Computed values

Within r²SCAN, PbGa4O7 (space group Pmn21) is found to have a ρ_calc of 5.71 g/cm^3, an energy relative to competing phases of 45 meV atom⁻¹ and an E_coh of 4.74 eV per atom.
Within r²SCAN, ZrTiNi2H6 (space group Amm2) is found to have a ρ_calc of 5.94 g/cm^3, an energy relative to competing phases of 7 meV atom⁻¹, an E_coh of 3.78 eV per atom and a density of states at the Fermi level of 0.27 per eV per atom.
NaSb₃O₄I₂ (space group Amm2) was studied in r²SCAN, where its ρ_calc equals 5.85 g/cm^3, its energy relative to competing phases equals 56 meV atom⁻¹ and its E_coh equals 3.51 eV per atom.
SrZr(PO₄)₂ (space group P1̄) was studied in r²SCAN, where its ρ_calc equals 3.91 g/cm^3, its energy relative to competing phases equals 5 meV atom⁻¹ and its E_coh equals 6.14 eV per atom.
Within r²SCAN+U, spinel manganese ferrite is found to have a ρ_calc of 4.93 g/cm^3 and an energy relative to competing phases of -39 meV atom⁻¹. In the lab, it shows a density of 4.87 g/cm³ (spinel, X-ray density).
NpNbO₄ (space group C2/c) was studied in r²SCAN, where its ρ_calc equals 8.19 g/cm^3, its energy relative to competing phases equals -34 meV atom⁻¹ and its E_coh equals 6.97 eV per atom.
Within r²SCAN+rVV10, MgCoNi (space group Amm2) is found to have a ρ_calc of 6.09 g/cm^3, an energy relative to competing phases of 33 meV atom⁻¹, an E_coh of 3.96 eV per atom and a density of states at the Fermi level of 0.62 per eV per atom.
Within r²SCAN+U, γ-trititanium pentoxide is found to have a ρ_calc of 4.26 g/cm^3 and an energy relative to competing phases of 14 meV atom⁻¹. When Ti3O5 (C2/c) is measured, the density is 4.35 g/cm³ (γ, monoclinic, X-ray density).
BaAu (space group Pnma) was studied in r²SCAN, where its ρ_calc equals 8.29 g/cm^3, its energy relative to competing phases equals -32 meV atom⁻¹, its E_coh equals 3.52 eV per atom and its density of states at the Fermi level equals 0.64 per eV per atom.
Within r²SCAN+rVV10, monoclinic potassium hexabromotellurate is found to have a ρ_calc of 3.83 g/cm^3, an energy relative to competing phases of -52 meV atom⁻¹ and an E_coh of 2.63 eV per atom.
Within r²SCAN, MgZr₂O₅ (space group C2/c) is found to have a ρ_calc of 4.99 g/cm^3, an energy relative to competing phases of 89 meV atom⁻¹ and an E_coh of 6.87 eV per atom.
Within r²SCAN, barium tritelluride (space group P4̄2₁m) is found to have a ρ_calc of 5.96 g/cm^3, an energy relative to competing phases of 6 meV atom⁻¹ and an E_coh of 3.28 eV per atom.